Calculated properties

Formula & Symmetry & System & Functional & Remark & Result \\
\hline
Ti11PdIr4 & Immm & close pair & DFT-HSE06 & - & density of states N(E) averaged over approximately E_F ± 0.4 eV 0.844 states/eV per atom \\
Ga₄BAs₃Sb₂ (112̄0) surface & R3m, rhombohedral & 8.0 Å thin film & DFT-HSE06 & doubtful: it includes the strain energy of another functional's geometry & surface energy σ 0.59 J/m2 \\
K4Cu2SbBi & Amm2 & Se substituting for Sb, 1 in 4 & DD-RSH-CAM & doubtful: the k-mesh, or the interpolation on it, may be too coarse & calculated max. energy gap near E_F 0.593 eV; total spin moment per cell 1 Bohr magnetons; largest single-site spin moment (m_max) 0.054 Bohr magnetons \\
AcFBrI & R3m, rhombohedral & freestanding sheet, thickness 1 layer & HSEsol & doubtful & ionisation energy 7.38 eV \\